{"compound": "2H-WSe2", "system": "neutral tungsten vacancy defect (Vac_W)", "method": "r2SCAN+rVV10", "change in total cell magnetization due to one vacancy [μB]": 0.00}
{"compound": "Zr8C2O", "space_group": "C2/m", "method": "DFT (r2SCAN)", "atomic volume [A^3/atom]": 18.1}